First-principles data

formula; symmetry; system; functional; remark; result
Cl4InK2Rb; P2/m, monoclinic; -0.75% isotropic strain within the (001) plane; r²SCAN; -; cell volume per atom 32.5 Å^3/atom
AgBi2CuO4; C2/m, monoclinic; -; PBEsol; -; computed Eg 0.73 eV
B2 nickel monoaluminide; -; +3% shear, axes [110] and [001]; HSE06; -; lowest Γ-point phonon frequency excluding acoustic modes (imaginary reported as negative) 271.9 cm⁻¹
Pb3Se4Zn; P4/mmm, tetragonal; -; r2SCAN+SOC; -; cell volume per atom 27.3 Å^3/atom
CdAl2Se4; Cccm; -; MACE-MPA-0 (machine-learned potential); -; lowest Γ-point phonon frequency excluding acoustic modes (imaginary reported as negative) -64.20 cm⁻¹
Bi2CaOS3; Cm, monoclinic; -; r²SCAN; without LO-TO splitting; ω_max(Γ) 401 cm⁻¹
L12 Au3Li; -; cell parameters taken from Au3Cu; HSE06; without LO-TO splitting; ω_max(Γ) 287 cm⁻¹
Sc3TiZn4; P4/mmm, tetragonal; -; PBEsol; -; enthalpy of formation -0.32 eV atom⁻¹
Cd4Hg2STe5; P3m1, trigonal; -; PBE0-1/3; -; computed Eg 1.48 eV
Bi2K2O5; P1, triclinic; -; PBEsol; -; bulk elastic modulus 26 GPa
AlNb2Ta; P4/mmm, tetragonal; -; PBEsol; -; cell volume per atom 17.1 Å^3/atom
AuSnAs; P3m1; -; r²SCAN; -; lowest Γ-point phonon frequency excluding acoustic modes (imaginary reported as negative) 92.53 cm⁻¹
Cr3N4Ti; Pm-3m, cubic; -; WC; not the ground state; total magnetic moment per atom 0.95 μ_B/atom
Cs2S4SrZn2; C2/m, monoclinic; -; r²SCAN; -; effective mass of electrons 0.31 m_0
CGe2Si5; P3m1, trigonal; +2.25% shear, axes [11-20] and [1-100]; r²SCAN; without LO-TO splitting; ω_max(Γ) 636 cm⁻¹
Sc4Hf2AlInC2; I4/mmm; -; HSE06; -; enthalpy of formation -0.72 eV atom⁻¹